Calculated properties

compound & symmetry & method & formation energy [eV per atom] \\
\hline
Ba3LaSr4Zn2 & Amm2 & PBEsol & 0.0 \\
TaSSe & R3m & rev-vdW-DF2 & -1.0 \\